Computed values

crystal, symmetry, case, theory, remark, result
zinc-blende GaAs, F-43m, "Si on Ga's site next to a vacancy of As, charge 0, Cs symmetry, local vibrational mode: the highest of 3", r²SCAN, -, fraction of the mode's kinetic energy localized on the defect's Si atom 0.71; kinetic energy distribution (KED) fraction for the more strongly contributing of 2 As atoms located 2.44 Å from the defect Si 0.13; fractional contribution to the mode's kinetic energy from the smaller contributor of 2 arsenic atoms 2.44 Å from the defect's silicon 0.13; angle between ⟨110⟩ and the displacement of the defect Si atom 0 °
GaN, -, "Si-for-Ga substitution next to an interstitial F atom, charge 0, Cs symmetry, local vibrational mode: the 6th highest of 10 found about its light atoms, shared by the defect's F and Si, in a phonon gap", r²SCAN, further local modes may be missing, fraction of the mode's kinetic energy localized on the defect's F atom 0.37; fraction of the mode's kinetic energy localized on the defect's Si atom 0.17; fraction of the mode's kinetic energy on one N atom 1.84 Å from the defect Si atom 0.09; fraction of the mode's kinetic energy on one N atom 1.85 Å from the defect Si atom 0.08; kinetic energy distribution (KED) fraction for the more strongly contributing of 2 N atoms located 1.83 Å from the defect Si 0.05; fractional contribution to the mode's kinetic energy from the smaller contributor of 2 nitrogen atoms 1.83 Å from the defect's silicon 0.04
zinc-blende AlAs, F-43m, "vacancy of Al next to interstitial H, charge -2, C3v symmetry, local vibrational mode: the highest of 2, mainly a stretch of As-H", r²SCAN, -, fraction of the mode's kinetic energy localized on the defect's H atom 0.99; angle between ⟨111⟩ and the displacement of the defect H atom 0 °
4H-SiC, "P63mc, hexagonal", "B-for-Si substitution next to a B-for-Si substitution, 4H polytype, charge 0, C1 symmetry, local vibrational mode: the 3rd highest of 4, mostly of atoms other than the defect's B and B, in a phonon gap", r²SCAN, -, kinetic energy distribution (KED) fraction for one carbon atom 1.65 Å from the defect's boron 0.30; greater of the fractional contributions to the mode kinetic energy from the 2 C neighbours 1.64 Å away from the B of the defect 0.22; kinetic energy fraction of the mode localized on the smaller contributor of the 2 C neighbors at 1.64 Å from the defect B 0.15; modal KE fraction on the defect B with the larger d_min(B–C) 0.03
AlN, -, "Zr-for-Al substitution next to an interstitial H atom, charge -1, Cs symmetry, local vibrational mode: the highest of 3, mainly a stretch of Zr-H", r²SCAN, -, fraction of the mode's kinetic energy localized on the defect's H atom 0.99; angle between the c axis and the displacement of the defect H atom 78 °